Calculated properties

Crystal, System, Method, Remark, ¹⁷O quadrupole coupling C_Q (eQV_zz/h) [MHz], EFG tensor asymmetry
amorphous InGaZnO4, "O atom (neighbours Zn at 1.90 Å (which has 4 O), Zn at 2.01 Å (4 O), In at 2.09 Å (5 O), In at 2.12 Å (6 O); 3.67 Å from the defect) at an O vacancy holding one H (charge +1; as H on metal; the missing O was bonded to 2 Ga and 2 Zn; nearest metals Zn at 1.7 Å, Ga at 1.7 Å, Ga at 2.3 Å, Zn at 2.6 Å and Zn at 3.6 Å)", r2SCAN, such values missed their lab check; a learned potential made the glass, 1.07, 0.80